Simulation summary

## ordered Mo0.5W0.5S2, two-dimensional crystal
DFT (PBE) results
remark: doubtful: it includes the strain energy of another functional's geometry
mixing enthalpy ΔH_mix with respect to MoS2 and WS2 in the same 2D structure: -2.333 meV/atom

## ordered Mo0.75W0.25S2, two-dimensional crystal
Stillinger-Weber (force field) results
remark: doubtful: the cell and its end members may not have kept one structure
mixing enthalpy ΔH_mix with respect to MoS2 and WS2 in the same 2D structure: 0.048 meV/atom